## Nb4P4Se3S (space group C2)
PBE results
remark: doubtful: it includes the strain energy of another functional's geometry
mixing enthalpy with respect to Immm NbPSe and Immm NbPS: 7.102 meV atom⁻¹